crystal  system  functional  remark  stacking energy ΔE_stack relative to the AbC AcB registry [meV per unit cell]  spacing of the atomic planes bounding the van der Waals gap [Å]
PtSSe (Se-Pt-S upward) on SnS2, AbC BaC stacked heterobilayer  registry given bottom first, anions in caps, strained to a shared lattice constant a  rev-vdW-DF2  not checked against measurements; sensitive to the choice of valence shells  13.17  3.006
bilayer of SnSSe (Se-Sn-S from the bottom) on SnSSe (S-Sn-Se from the bottom) midway between AbC AcB and AbC BaC stacking  sites labeled bottom to top, uppercase for anions and lowercase for cations  r²SCAN+rVV10  not checked against measurements  16.86  3.305